DFT results

Task: estimate the DFT-r2SCAN result for Ba4Zr3O10 (I4/mmm).
Answer: Zr–O nearest-neighbor distance 2.09 Å and Ba–O nearest-neighbor distance 2.64 Å

Q: What does DFT-HSE06 give for the (001) facet of CsOH·3H2O (P2_1/c) (terminated by H over H, from the bulk band edges)?
A: The ionization potential (IP) is 6.42 eV.